Cr4Sb2P3 (space group P-1) | r2SCAN+rVV10 | atomic volume 18 A^3/atom
VCrB2 (space group Amm2) | r2SCAN | atomic volume 9 A^3/atom
Y2PtPS (space group P63/mmc), no spin | r2SCAN+rVV10 | density 7.26 g/cc | cohesive energy E_c 6.13 eV/atom | N(E_F) 0.448 per eV per atom
spinel trizirconium tetranitride | AFQMC on cohesion (with the RPA's size correction) | E_coh (AFQMC) 7.15 eV/atom | ratio of the correlation contribution to the total cohesive energy 39 %
YCrS3 (space group Pnma) | r2SCAN | current spin polarization along the optimal direction 0.00 % | largest altermagnetic splitting between spin-up and spin-down bands 0.00 eV | average altermagnetic spin splitting 0.000 eV | energy of the lowest non-altermagnetic order relative to the lowest altermagnetic order -1.6 meV per magnetic atom
VCu3P2 (space group P4/nmm) | r2SCAN+rVV10 | atomic volume 14 A^3/atom
Mn3Si8B48 (space group Pm) | r2SCAN | atomic volume 9 A^3/atom
BaIn2O4 (space group Fd-3m) | r2SCAN | density 6.36 g/cc | energy above the lowest-energy combination of other phases 65 meV per atom | cohesive energy E_c 4.69 eV/atom